Computed values

Formula	System	Functional	Remark	Result
bare Ru(0001)	reaction Mn(EtCp)2 → Mn(EtCp)* + EtCp* (Mn(EtCp)2 = bis(ethylcyclopentadienyl)manganese), 1.01 nm² cell	r2SCAN+rVV10	not checked against measurements; the gas's spin state is unsure	reaction energy (from the separated reactants to the adsorbed products) -5.25 eV
bare (100) face of TiN	inhibitor layer of trichloro(propyl)silane (bound by Si(nPr)Cl3 → SiC3H7Cl2* + Cl*), 1.78 nm² cell	optB88-vdW//r2SCAN+rVV10	r2SCAN+rVV10 missed its lab check on layers' densities and losses; its electronic state is in doubt	saturation coverage (until sites run out or further molecules gain over 0.7 eV less than the first) 1.7 molecules per nm²
a-HfO2 (6.7 OH/nm²)	reaction O-H* + HfCp(NMe2)3 → O-Hf(C5H5)(NMe2)2* + HNMe2 (HfCp(NMe2)3 = (cyclopentadienyl)tris(dimethylamido)hafnium) at a full inhibitor layer of 1,2,4-triazole (bound by triazole + OH* → C2H2N3* + H2O; 4.2 per nm²), 1.19 nm² cell, gas at 10 Pa	transition-state theory on rev-vdW-DF2//r2SCAN+rVV10	not checked against measurements; a surface atom is drawn up, over an unknown barrier; from a constrained structure, not a true saddle; one patch of a glass that a learned potential made; with estimated vibrations	log10 of the net rate per site in s⁻¹, ignoring competing reactions (150 °C) -26.8; log10 of the net rate per site in s⁻¹, ignoring competing reactions (250 °C) -23.1; log10 of the net rate per site in s⁻¹, ignoring competing reactions (350 °C) -20.5
bare tungsten(110)	reaction Hf(NMe2)4 → C8H23HfN4* + H* (by C-H scission; Hf(NMe2)4 = tetrakis(dimethylamido)hafnium) at a full inhibitor layer of tris(dimethylamino)(methyl)silane (bound by SiMe(NMe2)3 → SiC5H15N2* + C2H6N*; 1.3 per nm²), less one molecule per cell,, 1.48 nm² cell, gas at 10 Pa	transition-state theory on r2SCAN+rVV10	not checked against measurements; with estimated vibrations	log10 of the net rate per site in s⁻¹, ignoring competing reactions (150 °C) 4.1; log10 of the net rate per site in s⁻¹, ignoring competing reactions (250 °C) 4.1; log10 of the net rate per site in s⁻¹, ignoring competing reactions (350 °C) 4.0